We ran r²SCAN on a-Sn<sub>0.71</sub>W<sub>0.16</sub>Mg<sub>0.13</sub>O<sub>2.03</sub> (remark: a learned potential made the glass) and found that its static relative permittivity is 13.6.
When a-Sn–Al–Ga–O (19.2 at.% Sn, 11.2 at.% Al, 5.8 at.% Ga and 63.8 at.% O) is calculated with r²SCAN (remark: a learned potential made the glass), the static relative permittivity is 12.2.
When a-Sn<sub>0.57</sub>Zn<sub>0.24</sub>Hf<sub>0.11</sub>Ga<sub>0.08</sub>O<sub>1.72</sub> is calculated with r²SCAN (remark: a learned potential made the glass), the static relative permittivity is 14.8.
We ran r²SCAN on amorphous Al52Si30Y18 oxynitride with 13% N (remark: a learned potential made the glass) and found that its static relative permittivity is 9.77.
We ran r²SCAN on amorphous Hf53Sc47 oxynitride with 13% N (remark: a learned potential made the glass) and found that its static relative permittivity is 20.3.
We ran r²SCAN on a-SiCaO<sub>x</sub>N<sub>y</sub> (Si:Ca = 86:14, O:N = 69:31) (remark: a learned potential made the glass) and found that its static relative permittivity is 6.83.
When a-Ga<sub>0.08</sub>Ge<sub>0.45</sub>Se<sub>0.28</sub>S<sub>0.19</sub> is calculated with r²SCAN (remark: a learned potential made the glass), the static relative permittivity is 18.7.
We ran r²SCAN on amorphous Al50Si50 oxide (remark: a learned potential made the glass) and found that its static relative permittivity is 5.72.